GGA-PBEsol run on PdNiO2 (space group R-3m), +1% biaxial strain in the (0001) plane finished: electronic DOS in a window of about ±0.2 eV centered on the Fermi energy = 0.624 states/eV per atom, mean Fermi velocity ⟨v_F⟩ = 3.075 10⁵ m/s, E_strain = 2.019 meV atom⁻¹, average of the two in-plane principal stresses (tension taken as positive) = 2.984 GPa
HSE run on TlCdCsCl6 (space group P312) finished: lowest optical phonon frequency at Γ (imaginary shown as negative) = 42.28 cm-1
r²SCAN run on SnSi2CGe2 (space group I-4m2) (remark: doubtful) finished: electronic DOS in a window of about ±0.2 eV centered on the Fermi energy = 0.215 states/eV per atom
GGA-PBEsol run on Rh3Ni (space group P-6m2) (remark: not the ground state; doubtful) finished: cell volume per atom = 12.9 Å³/atom